DFT results

Formula & System & Method & DOS within ~0.2 eV of E$_F$ [states/eV per atom] \\
\hline
HfSeTe & two-dimensional crystal & DFT-LDA & 0.271 \\